First-principles data

DFT-r2SCAN gives an O atom (bonded to 1 In and 2 Ga; 3.28 Å from the defect) at interstitial H (charge +1; as a hydroxyl; nearest metals Ga at 2.5 Å, In at 2.6 Å, Ga at 2.7 Å, Ga at 2.8 Å and In at 3.2 Å) in amorphous In-Ga oxide (In:Ga = 1:2) (remark: such values missed their lab check; a learned potential made the glass) a ¹⁷O NMR quadrupolar coupling parameter C_Q of 5.31 MHz and an EFG tensor asymmetry of 0.05.
DFT-HSE06 predicts that a substitutional Ga dopant next to a substitutional Se dopant (Ga(Si)–Se(Si)) in diamond cubic Si in Fd-3m, no. 227 (charge 0, spin 1/2, about C3v symmetry, nucleus: Si with 4 Si at 2.36 Å, 5.83 Å from the atom with the most spin, mean of 6 alike) (remark: probably depends on the cell's size) has a Voronoi spin population of the atom of 0.008 electrons, a s-orbital spin population in the atom's PAW sphere of 0.002 electrons and a PAW-sphere p spin population of the atom of 0.001 electrons.
DFT-HSE06 predicts that an O atom (bonded to 2 Si at 1.55 to 1.67 Å with an angle of 151°; 1.5 Å from the defect's centre; 5.6 Å into the amorphous SiO2 from the interface) at a Si dangling bond (backed by three O) (charge +1; 5.7 Å into the amorphous SiO2 from the interface) in a stack of nitrided SiO2 on Si-lattice-matched strained Si0.75Ge0.25(110) (remark: one small model of the interface) has a ground-state intrinsic atomic orbital (IAO) charge on the oxygen atom of -0.88 e.
G0W0@ωB97X-D3(BJ)//ωB97X-D3(BJ) predicts that gaseous BMe2(dmp) (name: (3-dimethylaminopropyl)dimethylborane) has an ionization energy of occupied level 7, counted from the highest, degenerate levels grouped of 12.7 eV, an ionization energy of occupied level 8, counted from the highest, degenerate levels grouped of 12.8 eV, an ionization energy of occupied level 9, counted from the highest, degenerate levels grouped of 13.2 eV, an ionization energy of occupied level 10, counted from the highest, degenerate levels grouped of 13.5 eV, an ionization energy of occupied level 11, counted from the highest, degenerate levels grouped of 14.0 eV and an ionization energy of occupied level 12, counted from the highest, degenerate levels grouped of 14.5 eV.
LAK on r2SCAN geometries predicts that a Ga atom (bonded to 4 O; 3.27 Å from the defect) at interstitial H (charge -1; as H on metal; nearest metals Ga at 1.6 Å, Ga at 2.7 Å, Zn at 3.0 Å, Zn at 3.0 Å and Ga at 3.1 Å) in amorphous ternary oxide containing gallium and zinc in a mole ratio of 2 to 1 (remark: such values missed their lab check; a learned potential made the glass; usually not the lowest form at this charge) has a C_Q (e²qQ/h) of ⁷¹Ga of 13.2 MHz.
DFT-PBEsol gives a 3-atom Mg cluster on bare tetragonal W2N(001), of the β-Mo2N type (lowest flat-lying form) (remark: the surface is metastable, as it has a lower form) a minimum Mg-Mg interatomic distance in the cluster of 3.11 Å, a minimum distance to surface N atoms of 2.13 Å, a Bader net charge on the supported cluster (positive = electron-deficient) of 3.23 e, a ms of the cluster (Hirshfeld, net) of 0.0 Bohr magnetons and a cluster–support adhesion energy, E_adh (gas-phase cluster fixed in the adsorbed geometry as reference, positive for binding) of 6.33 eV.
r2SCAN+rVV10 predicts that an O atom (bonded to C; O-C 1.14 Å; one of 5 alike) of intact adsorbed dicobalt hexacarbonyl tert-butylacetylene on bare Ge(100), with buckled dimers (p(2×2)) (coverage 0.78 per nm²) (remark: partly dissociated, with a bond stretched by over 18%) has a height along the surface normal, measured from the adsorbate-free slab's topmost heavy atom of 4.6 Å.
r2SCAN+rVV10 gives a Cl atom (bonded to W; Cl-W 2.27 Å; one of 2 alike) of intact adsorbed WCl5 on Mo(110) surface with a 1/2 ML (2×1) oxygen overlayer in threefold sites (at a coverage of 0.89/nm²) (remark: partly dissociated, with a bond stretched by over 18%; at best metastable, as a reacted form is lower) a height along the surface normal, measured from the adsorbate-free slab's topmost heavy atom of 3.8 Å.
PBEsol on HSE06 geometries predicts that B on the Ga site next to Ca on the Ga site (B(Ga)–Ca(Ga)) in wurtzite GaN (charge 0, spin 1/2, about Cs symmetry, nucleus: Ga with 4 N at 1.92 to 2.02 Å, 5.25 Å from the atom with the most spin, mean of 2 alike) (remark: the isotropic part lacks core polarization) has a gallium-69 contact hyperfine constant of -10.0 MHz and an anisotropic part (A∥ − a_iso)/2 of the ⁶⁹Ga hyperfine interaction of 0.77 MHz.
r2SCAN+rVV10 with HSE06 band edges gives Au on the Sb site (Au(Sb)) in orthorhombic Sb2Se3 (4c site, 6 Se neighbors, mean distance 2.95 Å, chemical potentials giving the lowest formation energy: Δμ(Au) = -0.17 eV, Δμ(Sb) = -0.71 eV (elemental references)) (remark: not checked against measurements) a formation energy E_f of the defect with charge -2 for a Fermi level at the top of the valence band of 2.10 eV and a defect formation energy E^f for a mid-gap Fermi level of 0.65 eV.
rev-vdW-DF2 gives the reaction Rh(acac)(CO)2* → Rh(CO)2* + acac* on Rh(211) precovered with 5.6 Al per nm² (1.78 nm² cell, acac: acetylacetonate) (remark: the barrier may be too high, as the path starts above the reactants' lowest state; further bonds break past the saddle) a breaking Rh-C bond distance at the TS of 2.94 Å, a ν_imag of the transition state (magnitude, slab frozen) of 108 cm^-1, a Q_ads^TS (Bader, net) of -1.79 e and a ZPE correction to Ea,fwd of -0.03 eV.
ωB97M-V/C-PCM//B3LYP-D4 predicts that the cleavage of the Ti–O bond by HCl in water for the Ti(OH)2F-OTi(OH)3 cluster model of TiO2 (explicit solvation by 3 extra waters, 1 molar etchant in preassociated form, bond from metal to entering group formed first) (remark: this method missed its lab check; a lower path may exist; the metal has fewer neighbors than in many solids, so may react far more easily than its film; the metal may hold too few waters; ωB97M-V's barriers on metals are below measured ones; forms with a further bridge, which can be much lower, were left out) has a Gibbs free energy barrier at 25 °C (largest rise from the reactants or any preceding minimum) of 58.0 kJ/mol and a log10 of the reaction rate per bond in 1/s from the Eyring equation at 25 °C with the preassociated etchant complex at 1 M of 2.6.
HSE06 on r2SCAN geometries predicts that an O atom (bonded to 3 In and 1 Zn; 3.74 Å from the defect) at an O vacancy (charge 0; the missing O was bonded to 4 In; nearest metals In at 1.7 Å, In at 2.4 Å, In at 2.5 Å, In at 2.8 Å and Zn at 3.7 Å) in amorphous In-Zn oxide (In:Zn = 2:1) (remark: such values missed their lab check; a learned potential made the glass; includes a lasting rearrangement of the glass) has a ¹⁷O NMR quadrupolar coupling parameter C_Q of -1.95 MHz.
rev-vdW-DF2 predicts that the reaction N2H4* → NH2NH* + H* on Ir(111) precovered with 3.1 acac per nm² (1.61 nm² cell, acac: acetylacetonate) (remark: this method missed its lab check on clean surfaces' barriers; the layer rearranges into a lower form than its reference; the layer rearranges into a higher form than its reference, and a lower one may exist; the layer has a lower arrangement that the search missed; the barrier may be too high, as the path starts above the reactants' lowest state; the search may have missed a lower arrangement of the layer) has an Ea,rev (from separately adsorbed products) of 0.54 eV.
DFT-HSE06 predicts that Y on the Al site next to a vacancy on the N sublattice (Y(Al)–V(N)) in 2H-AlN (charge -1, spin 1, about Cs symmetry, nucleus: Al with 3 N at 1.90 to 1.95 Å, 2.91 Å from the atom with the most spin, mean of 2 alike) (remark: the ground state is unsure) has an e²qQ/h of ²⁷Al of -4.32 MHz, an asymmetry parameter of the electric-field-gradient (EFG) tensor of 0.26, a Voronoi spin population of the atom of 0.269 electrons, a s-orbital spin population in the atom's PAW sphere of 0.034 electrons, a PAW-sphere p spin population of the atom of 0.048 electrons and a d-orbital spin population in the atom's PAW sphere of 0.013 electrons.
ωB97M-V/SMD//B3LYP-D4 predicts that the aqueous cleavage of the Si-N bond of SiF3-NHSiH3 (a cluster model of silicon nitride) by water (2 further explicit waters, in pure water, an alternative to the lowest path found, associative path) (remark: this method missed its lab check; rough, as a constrained structure stands in for a saddle; ωB97M-V's Si-N barriers are far below those from measured etch rates) has a Gibbs free energy barrier at 25 °C (largest rise from the reactants or any preceding minimum) of 46.2 kJ/mol.
HISS predicts that a-SnO2 with interstitial H (remark: a learned potential made the glass; not checked against measurements) has a standard deviation across samples of the (+1/-1) charge transition level, using the most stable site for each charge state (hydride only for charge -1) of 0.13 eV.
r2SCAN+rVV10 gives monoclinic (P21/c) Hf0.5Zr0.5O2 with Sc on 12.5% of the cation sites and Mo on 6.25% of the cation sites (stress-free, one quasi-random Hf13Zr13Sc4Mo2O64 cell) a mean static dielectric constant at fixed strain of 20.0, a smallest principal component of the clamped static dielectric tensor of 16.0, an intermediate principal static dielectric constant (strain-clamped) of 20.9 and a maximum principal static dielectric constant, strain-clamped of 23.1.
DFT (LDA) gives antipolar orthorhombic Pbca HfO2 with a scandium cation fraction of 6.25% and a compensating oxygen-vacancy concentration of 1.56% of O sites (εxx = εyy = +3% referred to the polar phase's (001) plane, this phase's own lowest-energy orientation, one SQS realization, Hf30Sc2O63) (remark: not checked against measurements) an energy relative to the polar orthorhombic Pca2_1 film of -35.3 meV per formula unit.
r2SCAN with half a core hole predicts that an O atom (neighbours Ga at 1.85 Å (which has 3 O), Zn at 1.95 Å (4 O), In at 2.06 Å (6 O); 3.23 Å from the defect) at an O vacancy (charge 0; the missing O was bonded to 3 Ga; nearest metals Ga at 1.4 Å, Ga at 1.6 Å, Ga at 2.1 Å, Ga at 2.8 Å and Ga at 3.4 Å) in amorphous In-Ga-Zn-O (In:Ga:Zn = 1:4:1) (remark: such values missed their lab check; a learned potential made the glass) has a defect-induced shift of the same atom's O K-edge onset of -0.68 eV and an O K-edge XAS centroid shift vs. the same atom in the defect-free structure of 0.15 eV.
r2SCAN+rVV10 predicts that the reaction O-H* + NbF5 → O-NbF4* + HF (first ligand exchange) on α-Al2O3(0001) bearing 15.3 bridging OH per nm² (hydroxylated) (1.37 nm² supercell) has a zero-point energy correction to the transition-state energy relative to the separated reactants of -0.03 eV and a reaction zero-point energy change ΔZPE (infinitely separated reactants to infinitely separated products) of -0.06 eV.
RPBE//rev-vdW-DF2 gives O2 dissociation (O2* → 2 O*) on Ru(0001) with 9.8 preadsorbed CO per nm² (surface cell area 1.02 nm²) (remark: any barrier to entering the layer is left out) an apparent activation energy relative to the gas-phase reactant of -0.60 eV.
DFT-r2SCAN predicts that an O atom (bonded to 2 In and 2 Ga; 2.52 Å from the defect) at interstitial H (charge -1; as H on metal; nearest metals Ga at 1.7 Å, In at 1.9 Å, In at 2.9 Å, In at 3.2 Å and Ga at 3.6 Å) in amorphous ternary oxide containing indium and gallium in a mole ratio of 2 to 1 (remark: such values missed their lab check; a learned potential made the glass; usually not the lowest form at this charge) has a ¹⁷O NMR quadrupolar coupling parameter C_Q of -2.21 MHz and an EFG tensor asymmetry of 0.55.
optB86b-vdW gives ZnBr2 (CdI2 type) on SnSe2 as a parallel bilayer in the eclipsed AbC AbC stacking (registry given bottom first, anions in caps, strained to a shared lattice constant a) (remark: not checked against measurements; sensitive to the choice of valence shells) a d_int (distance between the layers' facing atomic planes) of 3.175 Å.
RPBE gives an ordered substitutional alloy with Ta occupying 1/16 of the Cu sites in Cu in Fm-3m, no. 225 (Cu15Ta (neutral, Im-3m), loaded in tension along [110] with the transverse and shear stresses relaxed) (remark: not checked against measurements; earlier instabilities weren't tested) a theoretical tensile strength, taken at the first true-stress peak of 3.61 GPa, a nominal tensile strain at the stress maximum of 6.2 % and an ideal tensile strength change (σ_alloy − σ_host)/σ_host of -18.4 %.
TASK on r2SCAN geometries predicts that Ce_Zn-doped Zn2SnO4 (P4122) at 12.5% site fraction, 3.1×10²¹ Ce/cm³ (r2SCAN cell dimensions of the dopant-free crystal, periodic neutral dopants on 4-coordinate sites with O ligands, spin-orbit effects excluded) (remark: not checked against measurements; one dopant per cell can't show mixed charge states) has a number of free electrons per dopant atom of 1.
vdW-DF2 gives Mo(CO)6 adsorbed on bare TiN(111), ending in Ti (coverage 1.08 per nm², intact) a shortest Mo_ads–Ti_surf bond distance of 2.75 Å.
PBEsol on r2SCAN+rVV10 geometries gives a substrate-free ZrO2 film 6 cation layers thick, cut parallel to the (100) plane of the cubic Fm-3m crystal (H2O adsorbed on both faces, 2 per 26 Å² on each) (remark: not checked against measurements; the film left that phase as it relaxed, and what it became depends on the search) a surface excess energy per unit area relative to the parent crystal and gaseous H2O at 0 K, averaged over both sides of -0.501 J m⁻² and an energy above the monoclinic bulk (space group P21/c), with H2O referenced to the free molecule at 0 K of 8.7 meV per cation.
DFT-r2SCAN gives an In atom (bonded to 5 O; 3.89 Å from the defect) at interstitial H (charge -1; as a hydroxyl; nearest metals Ga at 2.3 Å, In at 2.4 Å, Ga at 2.6 Å, In at 2.6 Å and In at 3.4 Å) in amorphous ternary oxide containing indium and gallium in a mole ratio of 3 to 1 (remark: such values missed their lab check, which had only other elements; a learned potential made the glass; it may ionize in a larger cell; metals trap two of the electrons, and in HSE06 such forms are almost never as stable as charge +1) a C_Q(¹¹⁵In) of -111 MHz and an EFG tensor asymmetry of 0.18.
r2SCAN molecular dynamics predicts that a recoil event initiated on the hafnium sublattice of Hf1 O2 (baddeleyite-type P2_1/c (a < b < c, β = 99°), 7-fold coordinated by O, 192 atoms, T = 0 K, PKA direction [0.39 -0.19 -1], 57° from the direction toward a bonded neighbour, passing 1.2 Å from the O atom 3.5 Å ahead) (remark: this method missed its lab check in oxides; may be off, as a trajectory didn't conserve energy well) has a TDE for any surviving defect of 41.0 eV and an Ed (Frenkel defect, not necessarily of the primary knock-on atom) of 44.8 eV.
ωB97X-D3(BJ) gives gaseous SiH3SCH3 a μ of 1.46 D.
harmonic transition-state theory on r2SCAN+rVV10//rev-vdW-DF2 predicts that RuF5* → RuF4* + F* on Ru/Si-terminated RuSi(110) (CsCl-type) with 6.2 Cl per nm² already adsorbed (surface cell area 0.97 nm²) (remark: the same calculation in rev-vdW-DF2 missed its lab check on clean surfaces' barriers; the surface itself rearranges; an adsorbed state may be short-lived; the saddle has no imaginary mode on a rigid slab; the search may have missed a lower arrangement of the layer; may be too fast, as any rise to the separated fragments isn't counted) has a decadic logarithm of the forward rate coefficient in s⁻¹ at 200 °C of 12.3, a decadic logarithm of the forward rate coefficient in s⁻¹ at 300 °C of 12.3 and a decadic logarithm of the forward rate coefficient in s⁻¹ at 400 °C of 12.4.